First-principles data

## MoO$_{8}$VW$_{2}$ (#35)
PBEsol results
density of states within about 0.4 eV of the Fermi level: 0.403 states/eV per atom
shear modulus (Hill average): 130.7 GPa
Young's modulus (Hill average): 340.4 GPa
Poisson's ratio (Hill average): 0.302
longitudinal speed of sound in a polycrystal: 7.418 km/s
transverse speed of sound in a polycrystal: 3.952 km/s

## gadolinium oxide (Gd$_{2}$O$_{3}$) (#206), potassium at the gadolinium position ($\mathrm{K_{Gd}}$) (site 1 of 2), 1-in-16 replacement
PBEsol results
net spin moment of the cell: 103 μB
largest spin moment on one atom: 6.810 μB

## thorium disulfide (ThS$_{2}$) (#225), (311) surface plane, film 11.9 angstroms in thickness
HSE12s results
calculated smallest direct gap: 3.052 eV

## ScPt6Zn (P4/mmm), Mg substituting for Zn, 1 in 4
BEEF-vdW results
substitution energy: -0.96 eV

## MoSe$_{4}$Ta, chlorine at the selenium position ($\mathrm{Cl_{Se}}$) (next to 3 Ta) in a sheet, 1-in-24 replacement
r2SCAN results
work function: 5.22 eV

## Be2SnGeP4 (I-4)
PBEsol results
electron effective mass: 0.33 m_e

## IrPTe (#29), sulfur at the phosphorus position ($\mathrm{S_{P}}$), 1-in-8 replacement
PBEsol results
substitution energy: 0.91 eV

## Ge$_{2}$SSe, sheet
EV93 results
ionization potential: 3.93 eV

## Co$_{2}$Ge$_{2}$NiPd (11$\bar{2}$0) (#156), film 4.0 angstroms in thickness
HSE06 results
remark: doubtful
work function: 4.48 eV

## W3VS4Se4 (P3m1), neutral W vacancy (next to 6 Se), 36-atom cell, from the pure elements
rVV10 results
formation energy: 4.20 eV

## Ge$_{6}$S$_{3}$SeSn$_{2}$Te$_{4}$ (#6)
PBEsol results
remark: doubtful: the gap is so narrow that the bands may be inverted
hole mass (harmonic mean over directions): 0.146 m_e

## Cl$_{6}$Li$_{2}$Te (#162)
SevenNet-0+D3(BJ) (machine-learned potential) results
volume: 23.0 Å³/atom

## BaPd4Ge4 (I4/m), (001) surface, 9.5 Å film
HSE06 results
work function: 4.64 eV

## AgGaPdPt (#99), neutral platinum-on-palladium antisite ($\mathrm{Pt_{Pd}}$), simulation box of 32 atoms
MS-PBEl results
density of states within about 0.4 eV of the Fermi level: 0.258 states/eV per atom

## alpha-molybdenum trioxide (#62), arsenic at the molybdenum position ($\mathrm{As_{Mo}}$), dopant: As, 25%
LDA results
net spin moment of the cell: 1 μB
largest spin moment on one atom: 0.487 μB

## AlGa$_{2}$Sc$_{2}$ (#127), neutral vacant aluminum site ($\mathrm{Va_{Al}}$), vs. pure elements, 30 atoms/cell
LDA results
remark: doubtful: it includes the strain energy of another functional's geometry
formation energy: 2.26 eV

## CaF2 (Fm-3m), (311) surface, 4.9 Å film
r2SCAN results
electron affinity: 0.93 eV

## Br$_{5}$Ca$_{4}$P (010) (#12), film 4.2 angstroms in thickness
r²SCAN+SOC results
remark: doubtful: it includes the strain energy of another functional's geometry
surface energy: 0.42 J/m2

## Ti6Co7Al16 (Fm-3m), neutral Co vacancy (site 1 of 2), 29-atom cell
BLYP results
density of states within about 0.4 eV of the Fermi level: 0.699 states/eV per atom

## Ca6Zn5Ga (Cmmm), (010) surface, 15.3 Å film
HSE06 results
density of states within about 0.2 eV of the Fermi level: 0.573 states/eV per atom

## CoCu$_{3}$Mn$_{4}$Zn$_{8}$ (#69)
SevenNet-0 (machine-learned potential) results
remark: doubtful: it relaxed to a cell whose proportions differ from the given one's by over 8%
elastic Debye temperature: 229.8 K

## Al$_{4}$IrRh (010) (#12), film 5.4 angstroms in thickness
r2SCAN results
calculated band gap: 0.00 eV

## La$_{2}$Ni$_{9}$Sr (#166), neutral strontium-on-lanthanum antisite ($\mathrm{Sr_{La}}$), simulation box of 36 atoms
PBEsol results
mean outward shift of the defect site's first shell of neighbours: 0.015 Å
largest shift of a host atom: 0.048 Å

## AuMnNiPd (#119), zinc at the nickel position ($\mathrm{Zn_{Ni}}$), 1-in-8 replacement
r2SCAN results
remark: doubtful
density of states within about 0.4 eV of the Fermi level: 0.586 states/eV per atom
spin polarisation near the Fermi level: -5.99 %
net spin moment of the cell: 0.423 μB
largest spin moment on one atom: 4.178 μB